| Crystal | Symmetry | System | Theory | Remark | Result |
|---|---|---|---|---|---|
| AgGeAsO$_{5}$ | C2/c | neutral Ge vacancy, cell size N$_{atoms}$ = 32 | PBEsol | - | net spin moment of the cell 0.000 μB; largest spin moment on one atom 0.301 μB |
| SrCaCr2O8 | I-4m2 | neutral O vacancy (site 1 of 2), 36-atom cell | r2SCAN | - | net spin moment of the cell 2 μB; largest spin moment on one atom 0.894 μB |
| Ac$_{2}$CoCuO$_{6}$ | C2/m | neutral O vacancy (site 1 of 2), cell size N$_{atoms}$ = 40 | PBEsol | doubtful | net spin moment of the cell 4.537 μB |
| Mg$_{5}$ZnO$_{6}$ | P4/mmm | Au-for-Zn substitution, substituted fraction x = 1/4 | optPBE-vdW | doubtful | net spin moment of the cell 0.375 μB; largest spin moment on one atom 0.165 μB |
| ordered AlP$_{0.25}$As$_{0.25}$Sb$_{0.5}$ | I-4 | neutral Sb vacancy (site 2 of 2), cell size N$_{atoms}$ = 40 | r2SCAN | - | net spin moment of the cell 1 μB; largest spin moment on one atom 0.068 μB |
| ZnTa$_{2}$N$_{4}$ | I4$_{1}$/amd | Li-for-Zn substitution, substituted fraction x = 1/4 | r2SCAN+D3(BJ)-ATM | doubtful | net spin moment of the cell 0.375 μB; largest spin moment on one atom 0.036 μB |
| Ca$_{4}$MgS$_{5}$ | Immm | neutral Ca vacancy (site 2 of 2), cell size N$_{atoms}$ = 30 | DD-r2SCANH | doubtful | net spin moment of the cell 0.500 μB; largest spin moment on one atom 0.118 μB |
| As$_{2}$Te$_{3}$ | - | Cl-for-Te substitution (3-fold site) in a sheet, 8.33% Cl-doped | r2SCAN+D3(BJ) | doubtful: the moment doesn't fit the electron count, so bands are partly filled on this k-mesh | net spin moment of the cell 0.711 μB; largest spin moment on one atom 0.061 μB |
| LiAlPb$_{2}$O$_{6}$ | R3 | neutral Pb vacancy (site 1 of 2), cell size N$_{atoms}$ = 40 | mTASK | - | net spin moment of the cell 4 μB; largest spin moment on one atom 0.721 μB |
| reidite (ZrSiO4) | I41/a | As substituting for Si, 1 in 4 | GAM | - | net spin moment of the cell 1 μB; largest spin moment on one atom 0.262 μB |
| Cs$_{4}$AuBr$_{3}$ | Cmmm | neutral Br vacancy (site 2 of 2), cell size N$_{atoms}$ = 32 | SOGGA | - | net spin moment of the cell 1.004 μB; largest spin moment on one atom 0.009 μB |
| alpha-NiMoO$_{4}$ | C2/m | Na-for-Mo substitution (site 2 of 2), substituted fraction x = 1/4 | r2SCAN | - | net spin moment of the cell 7 μB; largest spin moment on one atom 1.651 μB |
| CuAu-ordered CuInS$_{2}$ | - | Cr-for-In substitution, substituted fraction x = 1/8 | SOGGA | - | net spin moment of the cell 2.926 μB; largest spin moment on one atom 2.838 μB |
| hexagonal LaH3O3 | P63/m | neutral Li interstitial, 28-atom cell | r2SCAN | - | net spin moment of the cell 1 μB; largest spin moment on one atom 0.028 μB |
| MgCd$_{2}$Zn$_{3}$S$_{6}$ | Cm | neutral Zn vacancy (site 1 of 3), cell size N$_{atoms}$ = 36 | PBEsol | doubtful: the moment doesn't fit the electron count, so bands are partly filled on this k-mesh | net spin moment of the cell 1 μB; largest spin moment on one atom 0.131 μB |
| CdIn$_{2}$O$_{4}$ | I4$_{1}$/amd | Cu-for-Cd substitution, substituted fraction x = 1/4 | PBEsol+SOC | - | net spin moment of the cell 0.993 μB; largest spin moment on one atom 0.581 μB; largest orbital moment on one atom, in size 0.188 μB |
| pyrite-type MgSe$_{2}$ | - | Br-for-Se substitution, substituted fraction x = 1/16 | r2SCAN | - | net spin moment of the cell 0.999 μB; largest spin moment on one atom 0.451 μB |
| Zr2CoPt3Si4 | P-4m2 | neutral Zr vacancy, 40-atom cell | PBEsol | doubtful | net spin moment of the cell 0.000 μB |
| K$_{3}$V$_{5}$O$_{14}$ | P31m | P-for-O substitution (site 1 of 4), substituted fraction x = 1/28 | r2SCAN+D3(BJ) | - | net spin moment of the cell 1 μB; largest spin moment on one atom 0.485 μB |
| chalcopyrite CuAlS$_{2}$ | I-42d | Ni-for-Al substitution, substituted fraction x = 1/8 | PBEsol | doubtful: the moment doesn't fit the electron count, so bands are partly filled on this k-mesh | net spin moment of the cell 1.593 μB; largest spin moment on one atom 0.732 μB |
| Nb2WMoSe8 | P3m1 | Cr substituting for Nb (site 1 of 2), 1 in 8 | rVV10 | doubtful: two programs disagree under rVV10 | net spin moment of the cell 3.207 μB |
| Ca5VO6 | C2/m | neutral Ca vacancy (site 2 of 3), 36-atom cell | SOGGA | not the ground state | net spin moment of the cell 7.001 μB; largest spin moment on one atom 2.430 μB |
| Ca$_{2}$MnAlO$_{5}$ | Cm | Si-for-Al substitution, substituted fraction x = 1/4 | HISS | - | net spin moment of the cell 17 μB; largest spin moment on one atom 3.781 μB |
| CsVI$_{3}$ | P6$_{3}$/mmc | neutral I vacancy, cell size N$_{atoms}$ = 30 | PBEsol | not the ground state | net spin moment of the cell 19 μB; largest spin moment on one atom 2.892 μB |